zinc blende GaN with Er on 33.3% of the cation sites (stress-free, one quasi-random Ga32Er16N48 cell) was studied in PBEsol (remark: not checked against measurements), where its total energy relative to the wurtzite structure equals 63.1 meV per formula unit.
Within r2SCAN, Al-substituted Ga0.75Sc0.25N in the layered hexagonal phase, kept flat, with Al at 25% cation-site occupancy (relaxed lattice parameters and positions (zero stress), one Ga24Sc12Al12N48 SQS, no configurational averaging) (remark: not checked against measurements) is found to have a total energy relative to the wurtzite structure of 234.1 meV per formula unit.
Within LDA, layered hexagonal (held flat) AlN with Ca on 12.5% of the cation sites and Ge on 12.5% of the cation sites (stress-free, one quasi-random Al36Ca6Ge6N48 cell) (remark: not checked against measurements) is found to have a total energy relative to the wurtzite structure of 223.5 meV per formula unit.
Within PBEsol, zb-AlN:Nd with Nd on 8.33% of cation sites (relaxed lattice parameters and positions (zero stress), one Al44Nd4N48 SQS, no configurational averaging) (remark: not checked against measurements) is found to have a total energy relative to the wurtzite structure of 47.1 meV per formula unit.
rock-salt GaN doped with 50 at.% In (cation basis) (relaxed lattice parameters and positions (zero stress), one Ga24In24N48 SQS, no configurational averaging) was studied in LDA (remark: the same calculation in r2SCAN+rVV10 missed its lab check), where its total energy relative to the wurtzite structure equals 628.2 meV per formula unit.
Within r2SCAN+rVV10, (Ca, Si)-codoped GaN in the rocksalt structure (4.17% and 4.17% of cation sites, respectively) (relaxed lattice parameters and positions (zero stress), one Ga44Ca2Si2N48 SQS, no configurational averaging) (remark: this method missed its lab check) is found to have a total energy relative to the wurtzite structure of 820.9 meV per formula unit.
Within HSE06 on r2SCAN+rVV10 geometries, GaN:Zn,Nb (16.7 and 8.33 cat%, respectively), layered hexagonal structure with the layers fixed flat (relaxed lattice parameters and positions (zero stress), one Ga36Zn8Nb4N48 SQS, no configurational averaging) (remark: not checked against measurements) is found to have a total energy relative to the wurtzite structure of 370.8 meV per formula unit.
layered hexagonal (held flat) AlN with compensating vacancies on 2.08% of the cation sites and compensating vacancies on 2.08% of the N sites (relaxed lattice, Al47N47 simulation cell) was studied in HSE06 on r2SCAN+rVV10 geometries (remark: not checked against measurements), where its total energy relative to the wurtzite structure equals 165.2 meV per formula unit.
zinc blende AlN with Y on 8.33% of the cation sites (stress-free, one quasi-random Al44Y4N48 cell) was studied in HSE06 on r2SCAN+rVV10 geometries (remark: not checked against measurements), where its total energy relative to the wurtzite structure equals 65.7 meV per formula unit.
Within r2SCAN+rVV10, (Ca, Si)-codoped AlN in the rocksalt structure (8.33% and 8.33% of cation sites, respectively) (relaxed lattice parameters and positions (zero stress), one Al40Ca4Si4N48 SQS, no configurational averaging) (remark: this method missed its lab check) is found to have a total energy relative to the wurtzite structure of 345.5 meV per formula unit.
ZB Al0.75Sc0.25N containing titanium dopants on 18.8% of cation sites and compensating cation vacancies at a site fraction of 6.25% (relaxed lattice parameters and positions (zero stress), one Al24Sc12Ti9N48 SQS, no configurational averaging) was studied in r2SCAN (remark: not checked against measurements), where its total energy relative to the wurtzite structure equals 118.1 meV per formula unit.
Lu-substituted Al0.83Sc0.17N in the layered hexagonal phase, kept flat, with Lu at 16.7% cation-site occupancy (relaxed lattice parameters and positions (zero stress), one Al32Sc8Lu8N48 SQS, no configurational averaging) was studied in r2SCAN (remark: not checked against measurements), where its total energy relative to the wurtzite structure equals 136.3 meV per formula unit.
Within r2SCAN, La-substituted Al0.67Sc0.33N in the layered hexagonal phase, kept flat, with La at 8.33% cation-site occupancy (relaxed lattice parameters and positions (zero stress), one Al28Sc16La4N48 SQS, no configurational averaging) (remark: not checked against measurements) is found to have a total energy relative to the wurtzite structure of 157.9 meV per formula unit.
Within HSE06 on r2SCAN+rVV10 geometries, rock salt AlN with Zn on 8.33% of the cation sites and V on 4.17% of the cation sites (stress-free, one quasi-random Al42Zn4V2N48 cell) (remark: the same calculation in r2SCAN+rVV10 missed its lab check) is found to have a total energy relative to the wurtzite structure of 350.8 meV per formula unit.
rock salt AlN with In on 8.33% of the cation sites (stress-free, one quasi-random Al44In4N48 cell) was studied in HSE06 on r2SCAN+rVV10 geometries (remark: the same calculation in r2SCAN+rVV10 missed its lab check), where its total energy relative to the wurtzite structure equals 382.0 meV per formula unit.
Within r2SCAN, Er-substituted GaN in the layered hexagonal phase, kept flat, with Er at 50% cation-site occupancy (relaxed lattice parameters and positions (zero stress), one Ga24Er24N48 SQS, no configurational averaging) (remark: not checked against measurements) is found to have a total energy relative to the wurtzite structure of 148.7 meV per formula unit.
Within LDA, zb-AlN:Er with Er on 25% of cation sites (relaxed lattice parameters and positions (zero stress), one Al36Er12N48 SQS, no configurational averaging) (remark: not checked against measurements) is found to have a total energy relative to the wurtzite structure of 106.3 meV per formula unit.
Within r2SCAN+rVV10, Mg-doped zincblende Al0.75Sc0.25N (12.5% cation substitution) with charge-compensating vacancies on 4.17% of the N sites (relaxed lattice parameters and positions (zero stress), one Al30Sc12Mg6N46 SQS, no configurational averaging) (remark: not checked against measurements) is found to have a total energy relative to the wurtzite structure of 116.2 meV per formula unit.
AlN constrained to the flat-layered hexagonal structure and containing 6.25% Zn on a cation basis plus compensating V_N on 2.08% of the N sublattice (relaxed lattice parameters and positions (zero stress), one Al45Zn3N47 SQS, no configurational averaging) was studied in r2SCAN+rVV10 (remark: not checked against measurements), where its total energy relative to the wurtzite structure equals 186.6 meV per formula unit.
Within r2SCAN+rVV10, GaN:Mg,Hf (4.17 and 4.17 cat%, respectively), layered hexagonal structure with the layers fixed flat (relaxed lattice parameters and positions (zero stress), one Ga44Mg2Hf2N48 SQS, no configurational averaging) (remark: not checked against measurements) is found to have a total energy relative to the wurtzite structure of 416.8 meV per formula unit.
Within HSE06 on r2SCAN+rVV10 geometries, zb-Al0.75Sc0.25N:In with In on 8.33% of cation sites (relaxed lattice parameters and positions (zero stress), one Al32Sc12In4N48 SQS, no configurational averaging) (remark: not checked against measurements) is found to have a total energy relative to the wurtzite structure of 95.1 meV per formula unit.
Within r2SCAN+rVV10, rock salt Al0.75Sc0.25N with In on 12.5% of the cation sites (stress-free, one quasi-random Al30Sc12In6N48 cell) (remark: this method missed its lab check) is found to have a total energy relative to the wurtzite structure of 232.5 meV per formula unit.
B3-type AlN with cation-site occupancies of 25% Zn and 25% Hf (relaxed lattice parameters and positions (zero stress), one Al24Zn12Hf12N48 SQS, no configurational averaging) was studied in r2SCAN+rVV10 (remark: not checked against measurements), where its total energy relative to the wurtzite structure equals 52.3 meV per formula unit.
Within HSE06 on r2SCAN+rVV10 geometries, zinc blende AlN with Hf on 6.25% of the cation sites and compensating vacancies on 2.08% of the cation sites (stress-free, one quasi-random Al44Hf3N48 cell) (remark: not checked against measurements) is found to have a total energy relative to the wurtzite structure of 68.0 meV per formula unit.
layered hexagonal (held flat) Ga0.75Sc0.25N with La on 4.17% of the cation sites (stress-free, one quasi-random Ga34Sc12La2N48 cell) was studied in r2SCAN+rVV10 (remark: not checked against measurements), where its total energy relative to the wurtzite structure equals 267.5 meV per formula unit.
zincblende GaN with 2.08% of the cations replaced by Zn and 2.08% of the anions by O (relaxed lattice parameters and positions (zero stress), one Ga47ZnN47O SQS, no configurational averaging) was studied in LDA (remark: not checked against measurements), where its total energy relative to the wurtzite structure equals 10.9 meV per formula unit.
Within HSE06 on r2SCAN+rVV10 geometries, the planar-constrained layered hexagonal phase of GaN with scandium occupying entire c-axis columns at a cation fraction of 16.7% (relaxed lattice, Ga40Sc8N48 simulation cell) (remark: not checked against measurements) is found to have a total energy relative to the wurtzite structure of 350.1 meV per formula unit.
Within PBEsol, B3-type AlN with cation-site occupancies of 12.5% Zn and 12.5% Zr (relaxed lattice parameters and positions (zero stress), one Al36Zn6Zr6N48 SQS, no configurational averaging) (remark: not checked against measurements) is found to have a total energy relative to the wurtzite structure of 28.1 meV per formula unit.
Within r2SCAN, rock-salt Al0.67Sc0.33N doped with 2.08 at.% Lu (cation basis) (relaxed lattice parameters and positions (zero stress), one Al31Sc16LuN48 SQS, no configurational averaging) (remark: the same calculation in r2SCAN+rVV10 missed its lab check) is found to have a total energy relative to the wurtzite structure of 148.0 meV per formula unit.
zb-Ga0.75Sc0.25N:Al with Al on 16.7% of cation sites (relaxed lattice parameters and positions (zero stress), one Ga28Sc12Al8N48 SQS, no configurational averaging) was studied in LDA (remark: not checked against measurements), where its total energy relative to the wurtzite structure equals 50.4 meV per formula unit.
zb-AlN:B with B on 25% of cation sites (relaxed lattice parameters and positions (zero stress), one Al36B12N48 SQS, no configurational averaging) was studied in LDA (remark: not checked against measurements), where its total energy relative to the wurtzite structure equals 40.4 meV per formula unit.
Within LDA, rock-salt Al0.83Sc0.17N doped with 4.17 at.% Y (cation basis) (relaxed lattice parameters and positions (zero stress), one Al38Sc8Y2N48 SQS, no configurational averaging) (remark: the same calculation in r2SCAN+rVV10 missed its lab check) is found to have a total energy relative to the wurtzite structure of 138.3 meV per formula unit.